Task: estimate the ωB97M-V//ωB97X-D3(BJ) result for the gas-phase dissociative electron attachment e⁻ + HfCl3(OCH2CF3) → HfCl2(OCH2CF3) + Cl⁻ (remark: not checked against measurements).
Answer: thermodynamic energy threshold E_thr at 0 K 1.70 eV

Q: What does B2GP-PLYP-D3(BJ)//ωB97X-D3(BJ) give for dissociative electron attachment to gas-phase SiCl₃I yielding SiCl₃⁻ + I (remark: not checked against measurements)?
A: The thermodynamic energy threshold E_thr at 0 K is 0.23 eV.

Q: What does r2SCAN-D4//ωB97X-D3(BJ) give for dissociative electron attachment to gas-phase MnOF yielding MnO⁻ + F (remark: not checked against measurements)?
A: The thermodynamic energy threshold E_thr at 0 K is 3.54 eV.

Q: What does CCSD(T)//ωB97X-D3(BJ) give for the gas-phase dissociative ionization e⁻ + GaMe(nPr) → Ga(nPr)⁺ + CH3 + 2 e⁻ (remark: not checked against measurements)?
A: The thermodynamic energy threshold E_thr at 0 K is 8.81 eV.